[DFT-PBEsol] α-cristobalite SiO2(101) slab bearing 4.9 single silanols (≡Si-OH) per square nanometer of surface, band of the O-H stretch of hydrogen-bonded OH bonded to Si (the lower in wavenumber of 2 such; one mode per cell) at the reacting site after the step O-Ru(EtCp)* + N2H4 → O-Ru(NHNH2)* + EtCpH (earlier: Ru(EtCp)(dmpd) binds at O-H and loses dmpd as Hdmpd; dmpd = 2,4-dimethylpentadienyl), 1.6 nm² supercell (remark: the product may have lower forms): d_avg of the bonds involved in the stretching mode = 1.068 Å
[rev-vdW-DF2] NH2/NH-terminated β-Si3N4(10-10) (4.5 NH2 nm⁻², 4.5 NH nm⁻²), band of the N-H stretch of NH bonded to two Si (2 modes per cell) at the reacting site after the step N-H* + Hf(NMe2)4 → N-Hf(NMe2)3* + HNMe2, 1.3 nm² supercell (remark: the product may have lower forms): d_avg of the bonds involved in the stretching mode = 1.021 Å
[DFT-PBEsol] bare Si(001)-2×1, band of the Sn-H stretch of SnH bonded to three Si (one mode per cell) at the reacting site after the step GeH4(g) → GeH3* + H* (at the two atoms of one dimer (bare Si and bare Sn)), 2.4 nm² supercell (remark: the product may have lower forms): d_avg of the bonds involved in the stretching mode = 1.721 Å
[r2SCAN+rVV10] hydroxylated (0001) surface of α-Al2O3 at a bridging OH coverage of 15.3 nm⁻², band of the symmetric N-C stretch of CH3 bonded to N (mixed with the bend of OH bonded to two Al; rock of CH3 bonded to N; one mode per cell) at the reacting site after the step O-H* + SiMe2(NMe2)2 → O-SiMe2(NMe2)* + HNMe2, 1.4 nm² supercell (remark: the product may have lower forms): d_avg of the bonds involved in the stretching mode = 1.456 Å, k_∥ (Cartesian, interatomic, along the bond) = 20.2 eV/Å², participation of the named motion in the band = 41 %
[r2SCAN+rVV10] a-InGaZnO4 terminated by OH at an areal density of 6.9 nm⁻², band of the Ga-O stretch of OH bonded to Ga (one mode per cell) at the reacting site before the step O-SiH2(NHtBu)* + H2O → O-SiH2(OH)* + tBuNH2 (earlier: SiH2(NHtBu)2 binds at O-H and loses NHtBu as tBuNH2), 1.2 nm² supercell (remark: one small patch, and a learned potential made the glass): d_avg of the bonds involved in the stretching mode = 1.822 Å, k_∥ (Cartesian, interatomic, along the bond) = 16.5 eV/Å²
[DFT-PBEsol] (-111) facet of monoclinic HfO2 hydroxylated to 2.3 terminal and 2.3 bridging OH sites per nm², band of the Si-O stretch of O bonded to Hf and Si (one mode per cell) at the reacting site after the step O-H* + SiH3(NSi2H6) → O-SiH3* + disilazane, 1.3 nm² supercell (remark: the product may have lower forms): d_avg of the bonds involved in the stretching mode = 1.652 Å
[r2SCAN+rVV10] bare Ru(0001), band of the C-O stretch of O bonded to C and Ru (the lower in wavenumber of 2 such; one mode per cell) at the reacting site before the step W(CO)5* → W(CO)4* + CO* (earlier: W(CO)6 dissociates at its bond to CO), 1.0 nm² cell: d_avg of the bonds involved in the stretching mode = 1.226 Å, k_∥ (Cartesian, interatomic, along the bond) = 54.6 eV/Å²
[rev-vdW-DF2] bare bixbyite In2O3(111), band of the In-O stretch of O bonded to In and Mo (2 modes per cell) at the reacting site after the step MoO2Cl2 → MoO2Cl* + Cl*, 1.8 nm² cell (remark: other bonds also changed, which the equation doesn't show; the product may have lower forms): d_avg of the bonds involved in the stretching mode = 2.313 Å
[rev-vdW-DF2] bare Ir(111), band of the antisymmetric C-H stretch of CH2 bonded to C and Ir (one mode per cell) at the reacting site after the step Pt(MeCp)Me3 → C9H15Pt* + H* (Pt(MeCp)Me3 dissociates at a C-H bond of the ring's methyl), 1.0 nm² cell (remark: the product may have lower forms): d_avg of the bonds involved in the stretching mode = 1.098 Å
[DFT-PBEsol] Ge(100)-p(2×2) (clean, buckled dimers), band of the Mo-Cl stretch of Cl bonded to Mo (one mode per cell) at the reacting site after the step MoO2Cl2 → MoO2Cl* + Cl*, 1.3 nm² supercell (remark: the product may have lower forms): d_avg of the bonds involved in the stretching mode = 2.254 Å
[rev-vdW-DF2] clean Mo(110) surface, band of the antisymmetric C-H stretch of CH3 bonded to three Mo (one mode per cell) at the reacting site after the step AlMe2(OiPr) → AlMe(OiPr)* + Me*, 1.1 nm² supercell (remark: the product may have lower forms): d_avg of the bonds involved in the stretching mode = 1.131 Å
[DFT-PBEsol] NH2/H-terminated AlN(10-10) (one NH2 on each surface Al, one H on each surface N), band of the symmetric N-H stretch of hydrogen-bonded NH2 bonded to Al (2 modes per cell) at the reacting site after the step N-H* + N-Hf(NH2)3* → (N)2Hf(NH2)2* + NH3 (earlier: HfCl4 binds at N-H and loses Cl as HCl, then NH3 replaces the grafted group's Cl with NH2, releasing HCl (three times)), 0.9 nm² supercell (remark: the product may have lower forms): d_avg of the bonds involved in the stretching mode = 1.027 Å
[rev-vdW-DF2] hydroxylated hexagonal La2O3(0001), with 10.0 OH per nm², band of the Mo-O stretch of O bonded to La and Mo (one mode per cell) at the reacting site after the step O-H* + MoO2Cl2 → O-MoO2Cl* + HCl, 1.2 nm² cell (remark: one of several forms of this termination; the product may have lower forms): d_avg of the bonds involved in the stretching mode = 1.760 Å